Calculated properties

Formula	Space group	Theory	Result
Sc6Bi3As2Te	C2/m	r²SCAN	first-neighbor distance r(Sc–As) 2.74 Å; first-neighbor distance r(Sc–Bi) 2.90 Å; first-neighbor distance r(Sc–Te) 2.93 Å
Na5InSe4 (sodium indium selenide)	P21/m	r2SCAN+rVV10	calculated direct gap Eg^dir 1.99 eV